Calculated properties

With r²SCAN, we obtain for Ta3C2 (R-3m) an average volume of tantalum atoms by Bader partitioning of 13.7 Å3 and an average volume of carbon atoms by Bader partitioning of 11.2 Å3.
With r²SCAN, we obtain for Ca4Ta2O9 (P21/c) an average volume of calcium atoms by Bader partitioning of 11.6 Å3, an average volume of tantalum atoms by Bader partitioning of 9.1 Å3 and an average volume of oxygen atoms by Bader partitioning of 14.1 Å3.
Calculations on Sc5Ru6Sb (Immm) with r²SCAN yield an average volume of scandium atoms by Bader partitioning of 9.9 Å3, an average volume of ruthenium atoms by Bader partitioning of 21.2 Å3 and an average volume of antimony atoms by Bader partitioning of 18.2 Å3.
Calculations on RbPbRhF6 (Imma) with r²SCAN yield an average volume of rubidium atoms by Bader partitioning of 27.8 Å3, an average volume of lead atoms by Bader partitioning of 21.1 Å3, an average volume of rhodium atoms by Bader partitioning of 12.2 Å3 and an average volume of fluorine atoms by Bader partitioning of 15.4 Å3.
Calculations on Ti6PdAl3 (P21/m) with r²SCAN yield an average volume of titanium atoms by Bader partitioning of 13.6 Å3, an average volume of palladium atoms by Bader partitioning of 22.5 Å3 and an average volume of aluminum atoms by Bader partitioning of 19.4 Å3.
With r²SCAN, we obtain for Ba2Pt2In3 (C2/m) an average volume of barium atoms by Bader partitioning of 28.3 Å3, an average volume of platinum atoms by Bader partitioning of 28.6 Å3 and an average volume of indium atoms by Bader partitioning of 25.3 Å3.
Calculations on CaBi3O6 (R-3) with r²SCAN yield an average volume of calcium atoms by Bader partitioning of 12.0 Å3, an average volume of bismuth atoms by Bader partitioning of 18.6 Å3 and an average volume of oxygen atoms by Bader partitioning of 15.5 Å3.
Calculations on SrCaZnGe (F-43m) with r²SCAN yield an average volume of strontium atoms by Bader partitioning of 19.8 Å3, an average volume of calcium atoms by Bader partitioning of 15.6 Å3, an average volume of zinc atoms by Bader partitioning of 29.5 Å3 and an average volume of germanium atoms by Bader partitioning of 39.7 Å3.
With r²SCAN, we obtain for Mg3Rh2Ga3 (Cmcm) an average volume of magnesium atoms by Bader partitioning of 6.2 Å3, an average volume of rhodium atoms by Bader partitioning of 26.0 Å3 and an average volume of gallium atoms by Bader partitioning of 20.4 Å3.
With r²SCAN, we obtain for Pd2NbGa (P4/mmm) an average volume of palladium atoms by Bader partitioning of 17.2 Å3, an average volume of niobium atoms by Bader partitioning of 15.0 Å3 and an average volume of gallium atoms by Bader partitioning of 11.5 Å3.
With r2SCAN+U, we obtain for Zn2Cr2O7 (C2/c) an average volume of zinc atoms by Bader partitioning of 9.9 Å3, an average volume of chromium atoms by Bader partitioning of 7.5 Å3 and an average volume of oxygen atoms by Bader partitioning of 14.9 Å3.
Calculations on K2MnZr2Te6 (C2/m) with r2SCAN+rVV10 yield an average volume of potassium atoms by Bader partitioning of 22.8 Å3, an average volume of manganese atoms by Bader partitioning of 14.0 Å3, an average volume of zirconium atoms by Bader partitioning of 15.2 Å3 and an average volume of tellurium atoms by Bader partitioning of 45.9 Å3.
Calculations on Ba3Zn9Al2 (Immm) with r²SCAN yield an average volume of barium atoms by Bader partitioning of 27.5 Å3, an average volume of zinc atoms by Bader partitioning of 22.7 Å3 and an average volume of aluminum atoms by Bader partitioning of 17.0 Å3.
Calculations on LaAg2Zn3 (Cmcm) with r²SCAN yield an average volume of lanthanum atoms by Bader partitioning of 24.5 Å3, an average volume of silver atoms by Bader partitioning of 20.8 Å3 and an average volume of zinc atoms by Bader partitioning of 17.2 Å3.
Calculations on MgIr2In2 (Immm) with r²SCAN yield an average volume of magnesium atoms by Bader partitioning of 5.7 Å3, an average volume of iridium atoms by Bader partitioning of 24.7 Å3 and an average volume of indium atoms by Bader partitioning of 17.7 Å3.
With r2SCAN+rVV10, we obtain for AuSb4 (P21/c) an average volume of gold atoms by Bader partitioning of 24.8 Å3 and an average volume of antimony atoms by Bader partitioning of 29.2 Å3.
Calculations on CaMnOSe (Pca21) with r²SCAN yield an average volume of calcium atoms by Bader partitioning of 13.4 Å3, an average volume of manganese atoms by Bader partitioning of 13.1 Å3, an average volume of oxygen atoms by Bader partitioning of 15.4 Å3 and an average volume of selenium atoms by Bader partitioning of 36.8 Å3.
Calculations on Sm3CuGeS7 (P63) with r²SCAN yield an average volume of samarium atoms by Bader partitioning of 17.6 Å3, an average volume of copper atoms by Bader partitioning of 13.0 Å3, an average volume of germanium atoms by Bader partitioning of 11.8 Å3 and an average volume of sulfur atoms by Bader partitioning of 25.4 Å3.
Calculations on NaMg4Pd5 (P4/mmm) with r²SCAN yield an average volume of sodium atoms by Bader partitioning of 9.1 Å3, an average volume of magnesium atoms by Bader partitioning of 5.5 Å3 and an average volume of palladium atoms by Bader partitioning of 26.3 Å3.
Calculations on BaPd2H4 (I41/a) with r²SCAN yield an average volume of barium atoms by Bader partitioning of 25.9 Å3, an average volume of palladium atoms by Bader partitioning of 20.0 Å3 and an average volume of hydrogen atoms by Bader partitioning of 5.5 Å3.
Calculations on ordered Ba0.5Ca0.5GaSi (P63/mmc) with r²SCAN yield an average volume of barium atoms by Bader partitioning of 28.5 Å3, an average volume of calcium atoms by Bader partitioning of 14.8 Å3, an average volume of gallium atoms by Bader partitioning of 23.0 Å3 and an average volume of silicon atoms by Bader partitioning of 27.6 Å3.
With r²SCAN, we obtain for Cu5Ga (C2/m) an average volume of copper atoms by Bader partitioning of 11.8 Å3 and an average volume of gallium atoms by Bader partitioning of 12.6 Å3.
With r²SCAN, we obtain for Yb3Ni6Si2 (Im-3m) an average volume of ytterbium atoms by Bader partitioning of 15.9 Å3, an average volume of nickel atoms by Bader partitioning of 13.6 Å3 and an average volume of silicon atoms by Bader partitioning of 16.2 Å3.
Calculations on Nb6Sn5 (Immm) with r²SCAN yield an average volume of niobium atoms by Bader partitioning of 17.2 Å3 and an average volume of tin atoms by Bader partitioning of 23.7 Å3.
Calculations on Pt5B (P21/c) with r²SCAN yield an average volume of platinum atoms by Bader partitioning of 16.1 Å3 and an average volume of boron atoms by Bader partitioning of 4.8 Å3.
With r2SCAN+rVV10, we obtain for C10H10N4O2 (C2/c) an average volume of carbon atoms by Bader partitioning of 8.7 Å3, an average volume of hydrogen atoms by Bader partitioning of 5.5 Å3, an average volume of oxygen atoms by Bader partitioning of 17.4 Å3 and an average volume of nitrogen atoms by Bader partitioning of 12.8 Å3.
Calculations on K2NaTcO4 (I-4) with r²SCAN yield an average volume of potassium atoms by Bader partitioning of 19.4 Å3, an average volume of sodium atoms by Bader partitioning of 9.0 Å3, an average volume of technetium atoms by Bader partitioning of 15.6 Å3 and an average volume of oxygen atoms by Bader partitioning of 17.8 Å3.
Calculations on Sc2AgAu2Zn3 (P-4m2) with r²SCAN yield an average volume of scandium atoms by Bader partitioning of 10.6 Å3, an average volume of silver atoms by Bader partitioning of 19.7 Å3, an average volume of gold atoms by Bader partitioning of 24.4 Å3 and an average volume of zinc atoms by Bader partitioning of 15.2 Å3.
With r2SCAN+rVV10, we obtain for LaFeC (Fmmm) an average volume of lanthanum atoms by Bader partitioning of 28.8 Å3, an average volume of iron atoms by Bader partitioning of 9.1 Å3 and an average volume of carbon atoms by Bader partitioning of 12.4 Å3.
With r²SCAN, we obtain for Os2Al3 (I4/mmm) an average volume of osmium atoms by Bader partitioning of 26.9 Å3 and an average volume of aluminum atoms by Bader partitioning of 4.8 Å3.
Calculations on La5Zn2O2 (Ima2) with r2SCAN+rVV10 yield an average volume of lanthanum atoms by Bader partitioning of 26.5 Å3, an average volume of zinc atoms by Bader partitioning of 36.4 Å3 and an average volume of oxygen atoms by Bader partitioning of 14.2 Å3.
With r²SCAN, we obtain for Ba2Pd5Ga4 (Fmmm) an average volume of barium atoms by Bader partitioning of 25.8 Å3, an average volume of palladium atoms by Bader partitioning of 21.8 Å3 and an average volume of gallium atoms by Bader partitioning of 17.0 Å3.